Computed values

Compound & System & Functional & Remark & Shortest bond length between an O atom of the adsorbate and an Hf atom of the surface [Å] & Shortest bond length between an C atom of the adsorbate and an O atom of the surface [Å] & Largest C-O bond length change upon adsorption [Å] & Maximum change in C–C bond length upon adsorption [Å] \\
\hline
acetone adsorbed on bare monoclinic HfO2(-111) & coverage 0.76 per nm², intact & r2SCAN+rVV10 & a bond of the surface opens & 1.97 & 1.47 & 0.163 & 0.014 \\